formula  symmetry  functional  result
La2Rh3InGe4  P-4m2  r2SCAN  absolute value of the nuclear quadrupole coupling constant of indium 78.1 MHz; In NQR frequency ν$_{NQR}$ (highest line) 13.0 MHz
AlCuTeO$_6$  P4$_2$nm, No. 102  r2SCAN  hole effective mass in the ab plane 1.5 mₑ; hole mass parallel to the c-axis 1.8 mₑ
Ga$_3$Pt$_2$IrLa$_3$  P$\bar{6}$2m, No. 189  r2SCAN  Bader volume averaged over La sites 20.9 Å³; Bader volume averaged over Ir sites 24.7 Å³; Bader volume averaged over Pt sites 26.9 Å³; Bader volume averaged over Ga sites 17.5 Å³
Rh$_2$Sr$_2$Ge  C2/c, No. 15  r2SCAN  Rh 4d PDOS per atom integrated over occupied states 8.7; centroid of the occupied Rh 4d PDOS (E$_F$ = 0) -1.99 eV; Ge 4s PDOS per atom integrated over occupied states 1.6; centroid of the occupied Ge 4s PDOS (E$_F$ = 0) -8.81 eV; Ge 4p PDOS per atom integrated over occupied states 3.0; centroid of the occupied Ge 4p PDOS (E$_F$ = 0) -3.11 eV